First-principles data

Compound, Symmetry, System, Functional, Remark, Result
ferroelectric orthorhombic HfO2, -, "Ta_Hf–Sr_Hf pair, charge 0, spin 1/2, about C1 symmetry, nucleus: Hf with 7 O at 2.02 to 2.25 Å, 2.08 Å from the atom with the most spin", DFT-HSE06, this charge is never the stable one; the electron may be partly the host's own, net spin on the atom (in its Voronoi cell) -0.013 electrons; net s spin on the atom (in its PAW sphere) -0.001 electrons; net p spin on the atom (in its PAW sphere) -0.001 electrons; net d spin on the atom (in its PAW sphere) -0.013 electrons
hexagonal La2O3, "P-3m1, trigonal", "Va_O–Zr_La pair, charge 0, spin 1/2, on the O site with 4 La at a mean 2.39 Å, about Cs symmetry, nucleus: La with 7 O at 2.36 to 2.69 Å, 3.99 Å from the atom with the most spin, mean of 2 alike", PBEsol on HSE06 geometries, this charge is never the stable one, net spin on the atom (in its Voronoi cell) 0.008 electrons
zinc monoxide (ZnO), -, "substitutional K impurity at the Zn site, charge 0, spin 1/2, about Cs symmetry, nucleus: Zn with 4 O at 1.96 to 1.99 Å, 3.34 Å from the atom with the most spin, mean of 2 alike", DD-PBE0 on HSE06 geometries, -, net spin on the atom (in its Voronoi cell) -0.001 electrons
β-Si3N4, P63/m, "interstitial Ag, charge -2, spin 1/2, about Cs symmetry, nucleus: Si with 4 N at 1.80 to 1.92 Å and 1 Si at 2.37 Å, with the most spin, mean of 2 alike", PBEsol on HSE06 geometries, this charge is never the stable one, net spin on the atom (in its Voronoi cell) 0.180 electrons
4H-SiC, "P6_3mc, hexagonal", "H_i–Ti_Si pair, 4H polytype, charge 0, spin 1/2, on the quasi-cubic site of Si, about Cs symmetry, nucleus: Ti with 1 H at 1.78 Å and 5 C at 1.98 to 2.55 Å, part of the defect and with the most spin", PBEsol on HSE06 geometries, this charge is never the stable one, net spin on the atom (in its Voronoi cell) 0.618 electrons
zinc-blende GaP, F-43m, "vacancy of P next to interstitial H, charge -1, spin 1/2, about Cs symmetry, nucleus: Ga with 1 H at 1.59 Å and 3 P at 2.35 to 2.38 Å, 3.75 Å from the atom with the most spin", DFT-HSE06, -, net spin on the atom (in its Voronoi cell) 0.035 electrons; net s spin on the atom (in its PAW sphere) 0.019 electrons; net p spin on the atom (in its PAW sphere) 0.032 electrons
wurtzite GaN, P63mc, "Ru on Ga's site, charge -1, spin 2, about Cs symmetry, nucleus: Ru with 4 N at 2.13 to 2.16 Å, part of the defect and with the most spin", DD-PBE0 on HSE06 geometries, the ground state is unsure, net spin on the atom (in its Voronoi cell) 2.998 electrons
cubic Y2O3, "Ia-3, cubic", "Cl_O, charge 0, spin 1/2, about C1 symmetry, nucleus: Y with 6 O at 2.27 to 2.34 Å, 3.62 Å from the atom with the most spin", DFT-HSE06, -, net spin on the atom (in its Voronoi cell) 0.108 electrons; net s spin on the atom (in its PAW sphere) 0.006 electrons; net p spin on the atom (in its PAW sphere) 0.012 electrons; net d spin on the atom (in its PAW sphere) 0.057 electrons; net f spin on the atom (in its PAW sphere) 0.003 electrons
w-AlN, -, "Y_Al–Ge_Al pair, charge 0, spin 1/2, about C1 symmetry, nucleus: Ge with 4 N at 1.91 to 1.96 Å, part of the defect and with the most spin", PBEsol on HSE06 geometries, this charge is never the stable one, net spin on the atom (in its Voronoi cell) 0.245 electrons
monoclinic ZrO2, -, "Pd_Zr, charge -3, spin 1/2, about C1 symmetry, nucleus: Zr with 7 O at 1.96 to 2.31 Å, 3.69 Å from the atom with the most spin", DD-PBE0 on HSE06 geometries, -, net spin on the atom (in its Voronoi cell) 0.009 electrons
hafnium zirconium oxide HfZrO4, "Pc, monoclinic", "Ta_Hf, polar orthorhombic phase, Hf and Zr in alternate (001) planes, charge 0, spin 1/2, about C1 symmetry, nucleus: Hf with 7 O at 2.03 to 2.27 Å, 3.77 Å from the atom with the most spin", r²SCAN on HSE06 geometries, -, net spin on the atom (in its Voronoi cell) 0.006 electrons
zinc-blende SiGe, -, "Mn_i, an ordered alloy, charge +2, spin 5/2, about Td symmetry, nucleus: Si with 4 Ge at 2.40 to 2.47 Å and 1 Mn at 2.51 Å, 2.51 Å from the atom with the most spin, mean of 4 alike", DFT-HSE06, -, net spin on the atom (in its Voronoi cell) 0.040 electrons; net s spin on the atom (in its PAW sphere) -0.002 electrons; net p spin on the atom (in its PAW sphere) 0.008 electrons; net d spin on the atom (in its PAW sphere) 0.004 electrons
cubic diamond (C), -, "Li_C, charge 0, spin 3/2, about C3v symmetry, nucleus: C with 4 C at 1.53 to 1.55 Å, 5.3 Å from the atom with the most spin, mean of 3 alike", r²SCAN on HSE06 geometries, -, net spin on the atom (in its Voronoi cell) 0.036 electrons
diamond-cubic Ge, Fd-3m, "interstitial C, at the measured lattice, charge +1, spin 1/2, about C2v symmetry, nucleus: Ge with 4 Ge at 2.43 to 2.45 Å, 3.44 Å from the atom with the most spin, mean of 4 alike", r²SCAN on HSE06 geometries, -, net spin on the atom (in its Voronoi cell) 0.028 electrons
rutile SnO2, "P4_2/mnm, tetragonal", "Tc_Sn, charge +1, spin 1, about C2h symmetry, nucleus: Sn with 6 O at 2.05 to 2.13 Å, 3.74 Å from the atom with the most spin, mean of 2 alike", r²SCAN on HSE06 geometries, -, net spin on the atom (in its Voronoi cell) 0.004 electrons
zinc-blende GaAs, "F-43m, cubic", "Va_Ga–As_Ga pair, charge 0, spin 1/2, about C1 symmetry, nucleus: As with 3 Ga at 2.43 to 2.46 Å, with the most spin", PBEsol on HSE06 geometries, probably depends on the cell's size, net spin on the atom (in its Voronoi cell) 0.298 electrons
alpha-quartz SiO2, -, "F_i–Zr_Si pair, charge 0, spin 1/2, about C1 symmetry, nucleus: Si with 4 O at 1.61 Å, 3.32 Å from the atom with the most spin", DD-PBE0 on HSE06 geometries, -, net spin on the atom (in its Voronoi cell) -0.001 electrons
corundum (Al2O3), -, "Zr_Al–Zr_Al pair, charge -1, spin 1/2, about Ci symmetry, nucleus: Zr with 6 O at 2.07 to 2.23 Å, part of the defect and with the most spin, mean of 2 alike", PBEsol on HSE06 geometries, -, net spin on the atom (in its Voronoi cell) 0.325 electrons
c-Si, -, "Se_Si–Pt_Si pair, charge 0, spin 1, about C3v symmetry, nucleus: Si with 4 Si at 2.36 Å, 7.7 Å from the atom with the most spin, mean of 6 alike", PBEsol on HSE06 geometries, the ground state is unsure; a mean over unlike nuclei or directions; not a gapped ground state in this method; sensitive to the k-mesh, net spin on the atom (in its Voronoi cell) 0.010 electrons
monoclinic Ga2O3, -, "Va_O–Li_Ga pair, charge +1, spin 1/2, on the Ga site with 4 O at a mean 1.84 Å and the O site with 3 Ga at a mean 1.91 Å, about C1 symmetry, nucleus: Ga with 4 O at 1.83 to 1.89 Å, 1.89 Å from the atom with the most spin", PBEsol on HSE06 geometries, -, net spin on the atom (in its Voronoi cell) -0.004 electrons